A surface Cu atom (bonded to O, and to O of the adsorbate; 0.6 Å below the adsorbate-free surface's top heavy atom) beside intact adsorbed iPrOH on bare Cu2O(111) (coverage 0.81 per nm²) was studied in r2SCAN+rVV10 (remark: another termination may be more stable; the surface is metastable, as it has a lower form; includes a rearrangement of the slab), where its bond length Cu-O equals 1.85 Å and its bond length Cu-O (to the adsorbate) equals 1.91 Å.